| Formula | Space group | System | Theory | Remark | Result |
|---|---|---|---|---|---|
| MgCu2In2S5 | Cm | - | PBEsol | - | formation energy from the elements -0.68 eV/atom |
| MgGa2SnO6 | P-3m1 | - | HSE06+D3(BJ) | - | theoretical minimum direct band gap 2.044 eV |
| KNa2Au3P2 | R-3m | - | PBEsol | - | G_VRH 13.96 GPa; E_Hill 37.04 GPa; c11 50.81 GPa; c12 26.45 GPa; c13 24.63 GPa |
| InGa2P3 | I-4m2 | at 2 GPa | PBEsol | without LO-TO splitting | highest optical phonon frequency at Γ 367 cm⁻¹ |
| RbLiSnCl6 | P312 | -0.8% biaxial strain parallel to (0001) | PET-OMat-S+D3(BJ) (machine-learned potential) | - | lowest zone-center optical phonon frequency (negative if imaginary) 51.21 cm⁻¹ |
| Ga3AlPAs3 | Pmm2 | - | HSE06 | doubtful: it includes the strain energy of another functional's geometry | formation energy from the elements -0.52 eV/atom |
| CrAl3 | I4/mmm | - | HISS | not the ground state; doubtful; without LO-TO splitting | highest optical phonon frequency at Γ 326 cm⁻¹ |
| NaSbTe2 | R3m | - | PBEsol | - | lowest zone-center optical phonon frequency (negative if imaginary) 84.22 cm⁻¹ |